Computed values

We ran PBE on the (010) facet of PdNiGe2 (P21/m, monoclinic) (slab thickness = 7.1 Å) and found that its surface energy is 1.2 J/m2.
When the (001) surface of W2MoSi6 (C222) (19.8 Å film) is calculated with PBEsol, the surface energy is 2.3 J/m2.
We ran LDA on the (11-20) surface of ZrMoN2 (P-6m2) (4.4 Å film) (remark: doubtful: it includes the strain energy of another functional's geometry) and found that its surface energy is 2.8 J/m2.
When the (100) facet of MnNbO4 (I-4m2, tetragonal) (slab thickness = 3.9 Å) is calculated with PET-OMat-S (machine-learned potential), the surface energy is 0.3 J/m2.